Compound & Space group & Theory & VB1–VB2 splitting [eV] \\
\hline
Li4PmTm3Se8 & R-3m & r²SCAN & 0.00 \\
Ba3WO6 & R-3 & r²SCAN & 0.00 \\
Rb3Dy2TmO6 & C2/m & r²SCAN & 0.00 \\
AuTeCl7 & P-1 & r2SCAN+rVV10 & 0.24 \\
C12H12CdCl2N2 & C2/c & r2SCAN+rVV10 & 0.06 \\
K4HCl3 & Cmmm & r2SCAN+rVV10 & 2.04 \\
Cs3La3HfS8 & R-3m & r2SCAN+rVV10 & 0.00 \\
BiAlSeCl4 & I-4 & r2SCAN+rVV10 & 0.00 \\